Simulation summary

According to r2SCAN meta-GGA, a neutral indium vacancy (V_In) in InTa4C2As [P-6m2, no. 187] (pure-element reservoirs, 32-atom supercell) has a formation energy of 2.1 eV.
At the PET-OMat-S (machine-learned potential) level, a neutral copper vacancy (V_Cu) (site 2 of 5) in Sn8Cu7Au [P2/m, no. 10] (pure-element reservoirs, 32-atom supercell) shows a formation energy of 0.5 eV.
According to r2SCAN+D3(BJ), a neutral Au-on-Rh antisite (site 1 of 2) in La5Rh2Au [Fmmm] (32-atom cell, from the pure elements) has a formation energy of 0.1 eV.
According to MACE-MPA-0 (machine-learned potential), a neutral platinum vacancy (V_Pt) (next to 4 Cr and 8 Pt) in Pt6CrY [P4/mmm, no. 123] (pure-element reservoirs, 32-atom supercell) has a formation energy of 1.6 eV.